At the r2SCAN-D4//ωB97X-D3(BJ) level, the gas-phase dissociative electron attachment e⁻ + TaF4(SMe) → TaF3(SMe) + F⁻ (remark: not checked against measurements) shows a thermodynamic threshold energy at 0 K of 2.76 eV. At the PBEsol + Landauer transport level, Mn in place of Si at the (011) twin boundary in C54-phase TiSi₂ (3.53 solutes/nm², a < b < c setting) (remark: the same calculation in r2SCAN missed its lab check on pure metals' clean boundaries; what a magnetic solute adds depends strongly on the functional; the functionals differ on the solute's moment; may not be converged) shows a specific resistance, ↑ spin channel only of 4.02 fΩ m² and a specific resistance for spin-down electrons of 3.33 fΩ m².